- CuTlO in #88, temperature: 300: Boltzmann equation in PET-MAD, on a structure that the potential relaxed and DFT didn't average lattice thermal conductivity at 300 K from the Boltzmann transport equation with a machine-learned potential 0.47 W/(m K), average lattice thermal conductivity without isotope scattering at 300 K from the Boltzmann transport equation with a machine-learned interatomic potential 0.47 W/(m K), mode-averaged relative phonon linewidth ⟨Γ/ω⟩ (MLFF + BTE, 300 K) 6.46 %, coherence fraction κC/κL at 300 K (MLIP, BTE) 37.87 %, relative weight of the four-phonon channel in the scattering of phonons that carry heat, from MLIP-based Boltzmann transport at 300 K 24.4 %, thermal-conductivity-weighted median phonon mean free path at 300 K from the BTE with a machine-learning interatomic potential 4.9 nm